{"compound": "OH-terminated α-cristobalite SiO2(101) with 4.9 single Si-OH groups per nm²", "system": "band of the Si-O stretch of OH bonded to Hf and Si (one mode per cell) at the reacting site after the step Hf-O-H* + Ti(OMe)4 → Hf-O-Ti(OMe)3* + MeOH (earlier: HfCl4 binds at O-H and loses Cl as HCl, then H2O replaces the grafted group's Cl with OH, releasing HCl (three times)), 1.6 nm² cell", "method": "r2SCAN+rVV10", "remark": "such values missed their lab check in r2SCAN+rVV10; the product may have lower forms", "wave number (harmonic) [cm-1]": 851, "harmonic frequency with H replaced by D [cm-1]": 860}